DFT results

HISS+SOC gives SrLaAgSe$_{3}$ [No. 11] a calculated smallest direct gap of 2.308 eV and a hole mass (harmonic mean over directions) of 0.511 m_e.
PBEsol predicts that S substituting for N in Ti3TaN [Pm-3m] (1 in 8) has a substitution energy of 2.1 eV.
LDA gives the (101) surface of NaTlO2 [I41/amd] (8.5 Å film) (remark: doubtful: it includes the strain energy of another functional's geometry) a surface energy of 0.7 J/m2.
HSE06 gives the $\mathrm{V_{Zn}}^{0}$ defect in WFe$_{4}$Zn [No. 216] (24 atoms/cell) a density of states within about 0.4 eV of the Fermi level of 0.460 states/eV per atom, a spin polarisation near the Fermi level of -21.00 %, a net spin moment of the cell of 33.44 μB and a largest spin moment on one atom of 2.774 μB.
PBEsol gives Ba2Pd4AuGe3 [P-4m2] a density of states within about 0.4 eV of the Fermi level of 0.545 states/eV per atom.
TM gives the $\mathrm{Te_{Nb}}$ defect in trigonal LiNbO$_{3}$ (7.14% Te doping) a net spin moment of the cell of 0.999 μB and a largest spin moment on one atom of 0.189 μB.
HSE06 gives an Os$_{2}$B$_{3}$(10$\bar{1}$0) slab [No. 194] (5.1 Å thick film) (remark: doubtful) a density of states within about 0.2 eV of the Fermi level of 0.277 states/eV per atom.
r2SCAN predicts that a Sr$_{3}$Al$_{2}$Sn$_{2}$(100) slab [No. 71] (4.5 Å thick film) has a surface energy of 0.8 J/m2.